Computed values

1. VTaMnGe in F-43m: MACE-MPA-0 (machine-learned potential) mean atomic volume 14.3 A^3/atom